Simulation summary

VSnS4 (space group P3m1)
functional: DFT (PBEsol)
remark: doubtful: it includes the strain energy of another functional's geometry
formation energy from the elements: -0.59 eV/atom

W7Nb (space group P-4m2), uniaxial [100] strain of -0.8%
functional: DFT (PBEsol)
volume: 16.0 Å^3/atom

Ti4CrFe2Pt (space group R3m)
functional: SevenNet-0 (machine-learned potential)
remark: without LO-TO splitting
ω_max(Γ): 247 cm⁻¹

MnCl2, sheet
functional: DFT (PBE)
remark: not the ground state
theoretical E_g: 1.80 eV

ScLuIn2O6 (space group I-42m)
functional: r2SCAN meta-GGA
theoretical smallest valence-to-conduction band gap at the same k-point: 2.296 eV

cubic CsPbF3 (space group Pm-3m), +1.5% biaxial strain in the (001) plane, other dimensions held
functional: PBE+D3
remark: doubtful
lowest zone-centre optic mode frequency (negative when imaginary): 22.90 cm⁻¹

CsLaSn2O6 (space group I-42m)
functional: MACE-MPA-0 (machine-learned potential)
lowest zone-centre optic mode frequency (negative when imaginary): -110.0 cm⁻¹

WTeSe, 2D slab
functional: HSE03
EA: 3.27 eV